compound  symmetry  case  method  remark  result  lab value
strontium copper gold antimonide (SrCu3AuSb2)  R3m  -  DFT-LDA  -  density of electronic states g(E) within roughly 0.2 eV on either side of the Fermi level 0.285 states/eV per atom  -
mercury ruthenium phosphide (HgRuP2)  R3m  -  GGA-PBE  -  density of electronic states g(E) within roughly 0.2 eV on either side of the Fermi level 0.790 states/eV per atom; average Fermi velocity 3.745 10⁵ m/s  -
spinel Si3N4  -  -  GGA-PBE  -  bulk modulus B 293 GPa  bulk modulus 300 GPa (cubic spinel, isentropic, Birch-Murnaghan fit to shock data, zero-pressure density assumed, shock Hugoniot measurement)
BiSbSe3  R3m  -1.5% uniaxial strain along [11-20], other dimensions held  MACE-MPA-0+D3(BJ) (machine-learned potential)  -  strain energy 1.393 meV/atom; uniaxial tensile stress (negative in compression) -1.119 GPa  -
TaNi3GeSi3  Pm  -  MACE-MPA-0 (machine-learned potential)  doubtful: it relaxed to a cell whose proportions differ from the given one's by over 8%  bulk modulus B 148 GPa  -
Ba2ZrGeO6  I4/mmm  on the lattice of Ba2ZrPbO6  HSE06@PBE  -  computed band gap 4.1 eV  -
ZrSi5N8  I-4  -  DFT-LDA  -  computed minimum direct band gap 3.304 eV  -
Sn4S5Se3  Cm  -4.5% biaxial strain in the (100) plane, other dimensions held  GGA-PBEsol  -  average distance from each atom to its closest neighbor 2.565 Å; minimum distance from S to its nearest neighbors 2.534 Å; maximum first-shell bond length around sulfur 2.579 Å  -